First-principles data

| compound | symmetry | case | method | result |
|---|---|---|---|---|
| akimotoite (MgSiO3) | R-3 | - | the RPA on two polymorphs | RPA correction to ΔE relative to the starting polymorph 0.0 meV atom⁻¹; energy above the starting polymorph (RPA) 0.0 meV atom⁻¹; reduction in the energy above the starting structure due to the RPA correction 0.0 meV atom⁻¹ |
| Co3Ge | Fm-3m, #225 | - | DFT-r2SCAN | E_AFM − EFM at the same geometry 119.2 meV per magnetic atom; change in the magnetic energy difference (antiparallel minus parallel) per 1% volume increase -2.42 meV per magnetic atom; relative volume difference between parallel and antiparallel spin alignments (parallel minus antiparallel) -1.31 %; ratio of magnetic moment magnitudes, parallel to antiparallel spin order 1.02 |
| PdTiS2 | P4/mmm, #123 | - | r²SCAN+rVV10 | average volume per atom 16.9 Å3/atom |
| Li22Mg5Mn4N18 | P1, #1 | - | r²SCANh | calculated E_gap 0.70 eV |
| ScBN2 | I-42d | (114) surface | DFT-r2SCAN | surface energy 0.83 J/m^2 |
| ZnAl2SiO6 | Cmce, #64 | - | DFT-r2SCAN | formation energy per atom -2.90 eV per atom |
| Mn2MoAl | Fm-3m | - | DFT-r2SCAN | formation energy per atom -0.14 eV per atom |
| CuW2O6 | Pmma, #51 | - | DFT-r2SCAN | average volume per atom 13.4 Å3/atom |
| P3O7 | Cc, #9 | - | r²SCAN+rVV10 | average volume per atom 12.8 Å3/atom |
| Cu4PtO5 | P4_2/m, #84 | - | r²SCAN+U+rVV10 | average volume per atom 11.1 Å3/atom |
| NiSi2O5 | P1 | - | r²SCAN+U | calculated E_gap 3.37 eV |
| PdWO4 | Cmmm, #65 | - | r²SCANh | average volume per atom 13.5 Å3/atom |
| GeAs2S5 | P6_3/mmc, #194 | - | r²SCAN+rVV10 | average volume per atom 20.1 Å3/atom |
| PbAuInO5 | P2_12_12_1, #19 | - | r²SCAN+rVV10 | average volume per atom 13.8 Å3/atom |
| MgBeO2 | Cmc21 | - | DFT-r2SCAN | average volume per atom 8.4 Å3/atom |
| Li8V5S14 | P21/m | - | DFT-r2SCAN | magnetic moment per atom 0.19 μB per atom |
| Ti11S2 | C2/m, #12 | - | DFT-r2SCAN | average volume per atom 16.2 Å3/atom |
| Mg3Ni2Fe3GaO11 | R3m, #160 | - | r²SCAN+U | magnetic moment per atom 0.00 μB per atom |
| Cr6CN3 | R3 | (10-14) surface, no spin | DFT-PBEsol | surface energy 2.64 J/m^2 |
| Ba2SrAlN3 | P21/m | no spin | DFT-r2SCAN | calculated E_gap 0.66 eV |
| MgCr(CO3)2 | I4/mcm, #140 | - | r²SCAN+U+rVV10 | average volume per atom 10.9 Å3/atom |
| NaCaSb | P4/nmm | - | DFT-r2SCAN | average volume per atom 29.3 Å3/atom |
| MnVO4 | Cm | - | r²SCAN+U | shear elastic modulus 56 GPa; Young's modulus 142 GPa |
| AgHg6InSi4O4F24 | P1 | - | DFT-r2SCAN | magnetic moment per atom 0.00 μB per atom |